Calculated properties

[PET-OMAD-S (machine-learned potential)] Ti₆ZnSb₂ (space group P6̄2m): compression modulus = 116 GPa
[MACE-MPA-0 (machine-learned potential)] ordered TaMo₀.₅W₀.₅C (space group P3m1): compression modulus = 268 GPa
[PBEsol+D3(BJ)] BeZnCd₂S₄ (space group P4̄2m): compression modulus = 78 GPa
[PET-MAD-S 1.6 (machine-learned potential)] LaLuP₂ (space group P4/mmm): compression modulus = 85 GPa
[SevenNet-l3i5 (machine-learned potential)] BaLaGa₂O₆ (space group Fm3̄m): compression modulus = 153 GPa
[LDA] ordered In₀.₇₅Ga₀.₂₅ (space group Pm3̄m): compression modulus = 54 GPa
[PBEsol] Hf₄AuN₂S (space group P6̄m2): compression modulus = 200 GPa
[PBEsol] ZrTi₂B₂ (space group I4/mmm): compression modulus = 175 GPa
[SevenNet-l3i5 (machine-learned potential)] ZrNi₂B₂ (space group I4/mmm): compression modulus = 214 GPa
[MACE-MPA-0 (machine-learned potential)] Hf₅VPd₄ (space group Cmmm): compression modulus = 131 GPa
[PBEsol] In₂Ga₅N₇ (space group I4̄m2): compression modulus = 170 GPa
[PBEsol] rock-salt SnAs (space group Fm-3m), at 2 GPa: compression modulus = 83 GPa
[PET-OMat-S (machine-learned potential)] Mg₅PdAl (space group P4/mmm): compression modulus = 52 GPa
[HSE06] SrNiRuGe₂ (space group I4̄m2): compression modulus = 84 GPa
[PBEsol] Ce₂N₂S (space group P3̄m1): compression modulus = 125 GPa
[PBEsol] LiCuGa₂Se₄ (space group I4̄): compression modulus = 53 GPa
[SevenNet-l3i5 (machine-learned potential)] BaSr₂In₄O₉ (space group R32): compression modulus = 110 GPa
[PBEsol] ZnCdHgAsI₃ (space group Pm): compression modulus = 18 GPa
[PBEsol] NiPd₃Si₈ (space group Pm3̄m): compression modulus = 146 GPa
[PET-MAD-S 1.6 (machine-learned potential)] RbAlS₂ (space group C2/c): compression modulus = 18 GPa
[PBEsol] LaPbSbO6 (space group P312): compression modulus = 126 GPa
[SevenNet-l3i5 (machine-learned potential)] LaYH₄ (space group P4/nmm), (2,2) superlattice: compression modulus = 75 GPa
[PBEsol] BaMgO₂ (space group Cmcm): compression modulus = 94 GPa
[PBEsol] WIn2PO8 (space group Cmmm): compression modulus = 200 GPa